Crystal	Symmetry	Functional	Formation energy from the elements [eV/atom]	observed
Cr2CoO4 spinel	-	vdW-DF-cx	-1.72	formation enthalpy = -342.1 kcal/mol (298 K)
hexagonal Na3Sb	P63/mmc	vdW-DF3-opt2	-0.45	formation enthalpy = -219.5 kJ/mol (298 K)
MnEuO3	Pnma	DFT-r2SCAN	-2.75	-
CeTl2P2S7	P21/c	vdW-DF3-opt2	-0.77	-